Simulation summary

Within r2SCAN+rVV10, Nd2B6O10(OH)4·H2O (C2/c) (remark: 4f levels left out) is found to have a computed least direct gap of 6.13 eV.
Na2CaZnBi2 (Pmc21) was studied in r2SCAN+rVV10, where its mean Bader basin volume (Na) equals 11.0 Å³, its mean Bader basin volume (Ca) equals 15.5 Å³, its mean Bader basin volume (Zn) equals 20.9 Å³ and its mean Bader basin volume (Bi) equals 53.2 Å³.
Within r2SCAN+SOC, Ga2Al2GeO8 (C2/m) is found to have a r2SCAN gap with the coupling of 3.95 eV.
Within r2SCAN, NaSH (P2_1/m) is found to have a bulk modulus of 23 GPa.
Within r2SCAN+rVV10, C22H24N4O4Zn (P-1) is found to have an electron mass (at 10° from a) of 3.5 m_e and an electron mass (at 11° from [01−1]) of 15 m_e.
Ca2CuGe3 (Pmm2) was studied in r2SCAN, where its mean Bader basin volume (Ca) equals 14.5 Å³, its mean Bader basin volume (Cu) equals 19.9 Å³ and its mean Bader basin volume (Ge) equals 26.8 Å³.
Mg2Ru2SnGe (P4mm) was studied in r2SCAN, where its reflectance (450 nm) equals 40 %, its reflectance (550 nm) equals 49 %, its reflectance (633 nm) equals 55 % and its reflectance (650 nm) equals 55 %.
Within r2SCAN, the Mössbauer signal from 99Ru nuclei in BaRu(AsO4)2 (P-3) is found to have an isomer shift against Ru metal (Ru) of -0.27 mm/s, a quadrupole coupling (Ru) of 1.49 mm/s, a field gradient Vzz (Ru) of 19.2 ×10²¹ V/m² and a field gradient's asymmetry (Ru) of 0.48.
CrPd14Au (P4/mmm) was studied in r2SCAN, where its mean Bader charge (Cr) equals 1.05 e, its mean Bader charge (Pd) equals -0.06 e and its mean Bader charge (Au) equals -0.16 e.
Within r2SCAN, Ag2ZrTeO6 (R-3) is found to have a distance to the next valence band of 0.06 eV.
Within r2SCAN+U, Eu3Mn2CmO8 (Amm2) is found to have a formation energy of -2.95 eV per atom.
Within r2SCAN, Y2IrPt3Ga4 (P-4m2) is found to have an electrons per atom (filled shells, Ga 4s) of 1.1, a band centre from the Fermi level (filled shells, Ga 4s) of -7.18 eV, an electrons per atom (filled shells, Ga 4p) of 2.3 and a band centre from the Fermi level (filled shells, Ga 4p) of -3.62 eV.
RbCeSe2 (R-3m) was studied in HSE06, where its computed band gap equals 3.03 eV.
Within r2SCAN+rVV10 shifted to the HSE06 gap, C17H11NO (Pc) is found to have a refractive index at 589 nm (at 16° from a) of 1.70, a refractive index at 589 nm (along b) of 2.03 and a refractive index at 589 nm (at 17° from c) of 3.32.
Within r2SCAN, La5MgCo2 (Immm) is found to have a plasma frequency of 3.05 eV, a rms Fermi velocity of 3.41 ×10⁵ m/s, a resistivity times mean free path of 20.1 ×10⁻¹⁶ Ω m², a lowest plasma frequency of 2.77 eV, a highest plasma frequency of 3.42 eV and a resistivity times mean free path along best axis of 17.6 ×10⁻¹⁶ Ω m².
Rb3LiCe2O6 (C2/m) was studied in r2SCAN, where its r2SCAN gap without the coupling equals 2.64 eV.
CsBrF4 (C2/c) was studied in r2SCAN shifted to the HSE06 gap, where its refractive index at long wavelengths equals 1.60, its electronic permittivity equals 2.55, its refractive index at 589 nm equals 1.62, its birefringence at long wavelengths equals 0.153, its birefringence at 589 nm equals 0.164 and its Abbe number equals 37.
Within r2SCAN, ZrCo3P2 (C2/m) is found to have a formation energy of -0.84 eV per atom.
Within r2SCAN, SrTaRuAs2 (I-4m2) is found to have a colour CIELAB (L*) of 68, a colour CIELAB (a*) of 1, a colour CIELAB (b*) of -4 and a colour CIELAB (C*) of 5.
NaCuUSe3 (Cmcm) was studied in r2SCAN, where its nearest neighbours (Cu–Se) equals 2.41 Å, its nearest neighbours (U–Se) equals 2.85 Å and its nearest neighbours (Na–Se) equals 3.12 Å.
Cs2Ni(NO3)4 (P-1) was studied in r2SCAN+U, where its magnetisation equals 0.077 T.
Within r2SCAN, Sc3In2 (R-3m) is found to have a resistivity times mean free path along worst axis of 18.3 ×10⁻¹⁶ Ω m².
Within r2SCAN, SrV2O6 (Pnma) is found to have a computed least direct gap slope with log volume of 0.76 eV and a hydrostatic bulk modulus of 77.7 GPa.
Within r2SCAN, TaNiRhZn (F-43m) is found to have an electrons per atom (filled shells, Ta 5d) of 4.1, a band centre from the Fermi level (filled shells, Ta 5d) of -3.27 eV, an electrons per atom (filled shells, Ni 3d) of 8.8, a band centre from the Fermi level (filled shells, Ni 3d) of -2.58 eV, an electrons per atom (filled shells, Rh 4d) of 8.4 and a band centre from the Fermi level (filled shells, Rh 4d) of -3.48 eV.